Calculations on Al1 Nb6 Ru2 (C2/m) with r2SCAN meta-GGA yield a free-carrier plasma frequency of 4.13 eV, an rms band velocity at the Fermi level of 4.39 ×10⁵ m/s, a product of electrical resistivity ρ and carrier mean free path λ of 13.5 ×10⁻¹⁶ Ω m², a smallest principal plasma frequency of 3.29 eV, a maximum plasma frequency of 4.91 eV and a resistivity–mean free path product along the best axis of 9.58 ×10⁻¹⁶ Ω m².
Calculations on Li1 Pd1 (P6̄m2) with r2SCAN meta-GGA yield an elastic constant C11 of 175 GPa, an elastic constant C12 of 88.4 GPa, an elastic constant C13 of 38.5 GPa, an elastic constant C33 of 132 GPa and an elastic constant C44 of 22.1 GPa.